Computed values

crystal, space group, system, theory, remark, surface energy [J/m2]
(100)-oriented CuZrSi2 surface, "P4/nmm, tetragonal", 5.5 Å film, AM05, doubtful: it includes the strain energy of another functional's geometry, 2.25